When Th$_{2}$Au (space group I4/mcm) is calculated with r2SCAN+rVV10, the density of states within about 0.2 eV of the Fermi energy is 1.125 states/eV per atom.